First-principles data

the gas-phase dissociation Hf(OMe) → Hf + OCH3 was studied in PBE0-D3(BJ)//ωB97X-D3(BJ) (remark: not checked against measurements; an atom's spin-orbit lowering may be too small), where its BDE(0 K) equals 5.08 eV.
Within B2GP-PLYP-D3(BJ)//ωB97X-D3(BJ), the gas-phase dissociation RuCpEt(CO)2 → RuEt(CO)2 + Cp (remark: not checked against measurements) is found to have a BDE(0 K) of 4.13 eV.
the gas-phase dissociation Si(iPr)F3 → Si(iPr)F2 + F was studied in PBE0-D3(BJ)//ωB97X-D3(BJ) (remark: not checked against measurements), where its BDE(0 K) equals 6.74 eV.
Within B2GP-PLYP-D3(BJ)//ωB97X-D3(BJ), the gas-phase dissociation MoCpCl(CO)3 → MoCp(CO)3 + Cl (remark: not checked against measurements) is found to have a BDE(0 K) of 3.13 eV.